First-principles data

formula; space group; system; functional; remark; result
clean (10-10) surface of GaN; -; "surface Ga atom (bonded to 3 N, and to Cl of the adsorbate; 0.1 Å below the adsorbate-free surface's top heavy atom; Ga-N 1.82 to 1.94 Å, Ga-adsorbate Cl 2.31 Å; one of 2 alike) beside intact adsorbed Si2Cl6, surface concentration Γ = 1.01 nm⁻²"; r²SCAN ΔSCF on r²SCAN+rVV10 geometries; "its lab check passed, but had no case like this; partly dissociated, with a bond stretched by over 18%; its calibration, in a metal, may not carry over; at best metastable, as a reacted form is lower"; core-level Ga 2p3/2 binding energy (from the vacuum level of the adsorbate-free surface, calibrated to one measured line) 1121.82 eV
elementary step Si2H6_ad → 2 SiH3_ad on Mo(321) with a Si precoverage of 5.4 × 10¹⁴ atoms/cm²; -; surface cell area 1.11 nm²; r²SCAN+rVV10//rev-vdW-DF2; "not checked against measurements; an adsorbate has partly split; it may split as it lands; an adsorbed state may be short-lived"; reaction energy (each species adsorbed separately) -1.01 eV
aqueous reaction [Mg(H2O)6]2+ + C10H12N2O84- ⇄ [Mg(C10H12N2O8)(H2O)]2- + 5 H2O; -; ligand, in any protonation state: ethylenediaminetetraacetate; LC-ωPBE-D3(BJ)/SMD//B3LYP-D4 with no outer waters; "the same calculation in ωB97M-V/SMD missed its lab check; the method's mean absolute error on like measurements is 10.4 log units"; log10 of the binding constant at 25 °C 37.7
cubic C; Fd-3m, no. 227; Mg-vacancy complex (MgC–VC), charge -1, spin 3/2, about C2h symmetry, nucleus: C with 4 C at 1.53 to 1.55 Å, 2.41 Å from the atom with the most spin, mean of 4 alike, the higher in isotropic coupling's size of 2 such; DD-PBE0 on HSE06 geometries; the ground state is unsure; "isotropic ¹³C hyperfine coupling a 6.82 MHz; axial ¹³C hyperfine coupling b (A∥ = a + 2b) 1.19 MHz; net spin on the atom (in its Voronoi cell) 0.025 electrons"
substitutional Ru_Al at the coincidence boundary between Al3Sc (111) and N-terminated wz-AlN (000-1); -; substituting on the most compressed Al site, one solute atom per 1.16 nm², matched at 4:13 surface cells, rotated by 13.9°, AlN strained by 3.2% and 3.2%; r2SCAN; "not checked against measurements; an idealized interface, with no sites tried inside the AlN"; segregation energy from a substitutional site in bulk Al3Sc (negative if bound) 0.09 eV
otherwise clean InAs(110); -; reaction C2H5* + H* → C2H6(g) (recombinative desorption) at two top atoms that face each other across a trough (In-C2H5 and As-H), 1.57 nm² cell; transition-state theory on rev-vdW-DF2//r²SCAN+rVV10; r2SCAN+rVV10 missed its lab check on barriers; "log10 of the rate constant of crossing the barrier in s⁻¹ (400 °C) 6.7; log10 of the rate constant of crossing the barrier in s⁻¹ (550 °C) 7.7; log10 of the rate constant of crossing the barrier in s⁻¹ (700 °C) 8.5"
GaAs; -; Ga-site Ta (TaGa), lowest-energy structure taken separately for each charge; DD-r²SCAN; -; isotropic principal value of the elastic dipole (positive if it expands the crystal) (charge +2, Fermi level at the valence band top) 5.7 eV
monoclinic ZrO2; P21/c; Ga on Zr's site, charge +2, spin 3/2, about C1 symmetry, nucleus: O with 2 Zr at 2.05 to 2.11 Å and 1 O at 2.30 Å, 3.07 Å from the atom with the most spin; HSE06; a lower, rearranged state exists; net p spin on the atom (in its PAW sphere) 0.541 electrons
the reaction Ni(iPr-amd)2* → Ni(CH3CH(CH3)NC(CH2)NCH(CH3)CH3)(iPr-amd)* + H* on Ni/Si-terminated NiSi(111) precovered with 0.6 iPr-amd per nm²; -; 1.54 nm² cell, iPr-amd: N,N'-diisopropylacetamidinate; harmonic transition-state theory on rev-vdW-DF2; "this method missed its lab check on clean surfaces' barriers; the surface itself rearranges; may be too fast, as any rise to the separated fragments isn't counted"; "log10 of the forward rate constant in s⁻¹ (200 °C) -2.4; log10 of the forward rate constant in s⁻¹ (300 °C) 0.3; log10 of the forward rate constant in s⁻¹ (400 °C) 2.3"
interstitial hydrogen in amorphous indium tin zinc oxide (In:Sn:Zn = 4:1:1); -; number of atoms: 150, sample index: 3; DD-PBE0 + transition-state theory with r²SCAN prefactors; "a learned potential made the glass; the activation energy is too high, to judge by measurements on In-Ga-Zn oxides"; "activation energy of the defect's diffusivity (charge +1, 100 to 400 °C) 1.23 eV; log10 of the diffusivity's Arrhenius prefactor in cm²/s (charge +1, 100 to 400 °C) -0.8"
tetragonal Al3Ti; I4/mmm, no. 139; Al-site Nb (NbAl), lowest-energy inequivalent site; r2SCAN; -; "Bader charge of Nb -0.25 e; magnetic moment of Nb 0 μB; relaxation volume 3.6 Å³; shortest Nb-Ti distance 2.77 Å; shortest Nb-Al distance 2.87 Å"
beta-Ga2O3; C2/m; Li on Ga's site next to Zn on Ga's site, charge 0, spin 1/2, on the Ga site with 4 O at a mean 1.84 Å and the Ga site with 4 O at a mean 1.84 Å, about C1 symmetry, nucleus: Zn with 4 O at 1.87 to 2.13 Å, part of the defect, 3.2 Å from the atom with the most spin; PBEsol on HSE06 geometries; -; "quadrupole coupling eQVzz/h of ⁶⁷Zn 34.3 MHz; net spin on the atom (in its Voronoi cell) 0.006 electrons"
reaction H2* → 2 H* on Ru/Si-terminated CsCl-type RuSi(110) precovered with 8.2 Cl per nm²; -; surface cell area 0.97 nm²; harmonic transition-state theory on RPBE//rev-vdW-DF2; "the layer has a lower arrangement that the search missed; the surface itself rearranges; the search may have missed a lower arrangement of the layer"; log10 of the reaction probability per collision from the gas (300 °C, if the layer doesn't block it) -9.3
single Na adatom on H-terminated Si(111) (one H per surface Si atom); -; -; transition-state theory on HSE06//r²SCAN+rVV10 with r²SCAN+rVV10's prefactor; "the same calculation in r2SCAN+rVV10 missed its lab check on barriers; the program warned about an electronic state"; "rate per path of hopping in the easiest direction (25 °C) 3.8e+09 s⁻¹; rate per path of hopping in the easiest direction (100 °C) 1.4e+10 s⁻¹; rate per path of hopping in the easiest direction (250 °C) 6.5e+10 s⁻¹"
gas-phase reaction TaBr5 + CH3CH2OH → Ta(CH3CH2O)Br4 + HBr; -; -; PBE0-D3(BJ)//ωB97X-D3(BJ); the same calculation in ωB97M-V missed its lab check on transition metals' reaction enthalpies; reaction enthalpy at 298 K -38.3 kJ/mol
activated complex for phosphorus diffusion into the (111) face of platinum; -; 2.1 P/nm², most stable surface site ↔ most stable subsurface site within the top 2.15 Å; rev-vdW-DF2; the highest saddle may be that of a move along the surface; "largest displacement of a host atom 1.41 Å; strain energy of the host lattice 2.48 eV"